Computed values

Formula; Symmetry; Functional; Minimum Pd–Ga interatomic distance [Å]; Minimum Ca–Ga interatomic distance [Å]; Minimum Ba–Pd interatomic distance [Å]
intermetallic BaCaPdGa; R3m; r2SCAN+rVV10; 2.56; 3.08; 3.37